Simulation summary

Mg2Zn2Te3Se [R3m] by r2SCAN+SOC (remark: doubtful: it includes the strain energy of another functional's geometry) => mixing enthalpy with respect to R3m MgZnSe2 and R3m MgZnTe2 46.55 meV/atom
MgZnTeSe [R3m] by r2SCAN+SOC (remark: doubtful: it includes the strain energy of another functional's geometry) => mixing enthalpy with respect to R3m MgZnSe2 and R3m MgZnTe2 80.81 meV/atom